We ran HSE06 on r2SCAN geometries on an In atom (bonded to 5 O; 3.60 Å from the defect) at interstitial H (charge -1; as a hydroxyl; nearest metals Zn at 2.5 Å, In at 2.6 Å, In at 2.9 Å, In at 2.9 Å and In at 3.0 Å) in amorphous In-Zn oxide (In:Zn = 5:1) (remark: such values missed their lab check, which had only other elements; a learned potential made the glass; it may ionize in a larger cell; metals trap two of the electrons, and in HSE06 such forms are almost never as stable as charge +1) and found that its quadrupole coupling C_Q of ¹¹⁵In is 74 MHz. When an In atom (bonded to 6 O at 2.07 to 2.53 Å) in amorphous In-Ga-Zn oxide (In:Ga:Zn = 3:1:1) (defect-free, quenched sample 6) is calculated with LAK on r2SCAN geometries (remark: such values missed their lab check, which had only other elements; a learned potential made the glass), the quadrupole coupling C_Q of ¹¹⁵In is -237 MHz. When an In atom (bonded to 5 O; 3.56 Å from the defect) at an O vacancy (charge 0; the missing O was bonded to 3 In; nearest metals In at 1.7 Å, In at 2.1 Å, In at 3.4 Å, In at 3.6 Å and In at 3.8 Å) in a-In-Zn-O (cation ratio In:Zn = 2:1) is calculated with r2SCAN meta-GGA (remark: such values missed their lab check, which had only other elements; a learned potential made the glass; it may ionize in a larger cell), the quadrupole coupling C_Q of ¹¹⁵In is -161 MHz and the field-gradient asymmetry η is 0.14. When an In atom (bonded to 6 O; 3.98 Å from the defect) at an O vacancy with one H 3.4 Å away (charge -1; as H on metal; the missing O was bonded to 3 In and 1 Ga; the metals nearest to the vacant site are Ga at 1.5 Å, Zn at 1.9 Å, Ga at 2.2 Å, Zn at 3.2 Å and Ga at 3.3 Å) in amorphous InGaZnO₄ is calculated with HSE06 on r2SCAN geometries (remark: such values missed their lab check, which had only other elements; a learned potential made the glass; metals trap two of the electrons, and in HSE06 such forms are almost never as stable as charge +1; the sign means little, as η is near 1), the quadrupole coupling C_Q of ¹¹⁵In is 151 MHz.